First-principles data

formula, symmetry, system, method, remark, result
K2NiZnF6, P4/mmm, -, PBE+U, -, atomic volume 13.8 Å3/atom
potassium metaniobate, "P4mm, #99", uniaxial strain ∥ [100]: -1%, RPBE, -, theoretical smallest direct gap 2.450 eV
AlGa3O6, "R32, #155", "38% unlike-species pairs, R32 ordering", PBEsol, -, atomic volume 9.4 Å3/atom
Bi3Sb3SeS2Te6, -, "sheet, -1.6% biaxial strain in its plane", PBE+D3(BJ), doubtful, CBM depth below vacuum 3.89 eV